Formula & System & Functional & Remark & ⁷¹Ga NMR quadrupolar coupling parameter C_Q [MHz] & EFG asymmetry parameter η \\
\hline
a-GaZnO (Ga:Zn = 1:5) & Ga atom (neighbours O at 1.84, 1.85 and 1.86 Å; H at 1.62 Å; nearest metal Zn at 3.02 Å; 1.62 Å from the defect) at an O vacancy holding two H (charge +2; as one H on metal and a hydroxyl; the missing O was bonded to 2 Ga and 1 Zn; nearest metals Ga at 1.7 Å, Zn at 2.0 Å, Ga at 2.9 Å, Zn at 3.0 Å and Ga at 3.3 Å) & LAK on r2SCAN geometries & such values missed their lab check; a learned potential made the glass & 7.9 & 0.63 \\
a-InGaO (In:Ga = 1:2) & Ga atom (bonded to 5 O; 3.92 Å from the defect) at an O vacancy (charge +2; the missing O was bonded to 1 In and 2 Ga; nearest metals Ga at 2.0 Å, Ga at 2.3 Å, In at 2.5 Å, Ga at 2.9 Å and Ga at 3.1 Å) & r2SCAN & such values missed their lab check; a learned potential made the glass & 23.4 & 0.29 \\